{"compound": "tetragonal zinc diphosphide", "system": "S substitutional on P, 8b position, fractional coordinates 0.01, 0.02, 0.37", "method": "r2SCAN with HSE06 band edges", "N_unpaired (q = +1)": 0.00, "N_unpaired (q = 0)": 1, "N_unpaired (q = -1)": 0.00}
{"compound": "Sc1 Sn2 (103)", "space_group": "#141", "system": "top layer Sn, then Sn, Sn and Sc", "method": "DFT (r2SCAN)", "azimuthally averaged tensile surface stress [N/m]": 1.5}
{"compound": "Ba1 Lu2 O4 (001)", "space_group": "#62", "system": "top layer O, then BaO, from the bulk band edges", "method": "DFT (r2SCAN)", "valence band maximum below the vacuum level [eV]": 4.81}
{"compound": "Cr1 Nb1 O6 Sr2 (111)", "space_group": "#225", "system": "top layer half a plane of Cr, then SrO₃", "method": "r2SCAN+U", "outward relaxation of surface Cr atoms relative to the slab center [angstrom]": -0.34}